When In3AlP2Sb2 (Pmm2) is calculated with PET-MAD-S 1.6 (machine-learned potential), the elastic Debye temperature θD is 252.5 K.
We ran PBEsol on K3InNb2O8 (P-3m1) and found that its elastic Debye temperature θD is 330.5 K.
When Pd3PtGe4 (Pm) is calculated with PBEsol, the elastic Debye temperature θD is 311.3 K.
When ZnSiN2 (R-3m) is calculated with PBEsol, the elastic Debye temperature θD is 751.8 K.